Compound; Space group; Case; Method; Result
Mg3Ni4As4; Immm; -; DFT (r2SCAN); mean imaginary dielectric constant ε₂ due to interband transitions at wavelengths of 800 to 2500 nm 20
CaLaON; R3m; -; DFT (r2SCAN); "number of electrons in occupied 5d states per La atom 1.6; occupied La 5d band center relative to the valence band maximum -1.64 eV; number of electrons in occupied 4f states per La atom 0.2; occupied La 4f band center relative to the valence band maximum -0.87 eV; number of electrons in occupied 2p states per O atom 5.1; occupied O 2p band center relative to the valence band maximum -2.37 eV"
Mg2Pt3Al; P-3m1; -; DFT (r2SCAN); "density of states at the Fermi energy including spin-orbit interaction 0.38 per eV per atom; E_coh with spin-orbit coupling 4.66 eV atom⁻¹"
CaIn2Sb; I-4m2; 121Sb Mössbauer spectroscopy; r²SCAN+rVV10; "chemical isomer shift of antimony with respect to InSb -1.26 mm/s; quadrupolar coupling constant at the Sb nucleus 1.60 mm/s; principal component of the electric field gradient at the antimony site -3.66 ×10²¹ V/m²; antimony electric field gradient (EFG) asymmetry parameter 0.00"
AgPtSbO6; P-31c; -; DFT (r2SCAN); mean atomic volume 12.1 Å3/atom
Pa2H5; Ibam; -; DFT (r2SCAN); "imaginary part of the dielectric constant due to interband transitions at 3 eV 7.5; imaginary part of the dielectric constant due to interband transitions at 5 eV 9.1"
Sc5Sn2Si2; Cmce; -; DFT (r2SCAN); mean atomic volume 21.4 Å3/atom
HgIn2ICl; C2/m; -; r²SCAN+rVV10; "principal component of the electric field gradient at the iodine site -14.2 ×10²¹ V/m²; iodine electric field gradient (EFG) asymmetry parameter 0.90; magnitude of CQ(I) 236 MHz; maximum iodine nuclear quadrupole resonance (NQR) frequency 63.4 MHz; principal component of the electric field gradient at the chlorine site 0.95 ×10²¹ V/m²; chlorine electric field gradient (EFG) asymmetry parameter 0.05"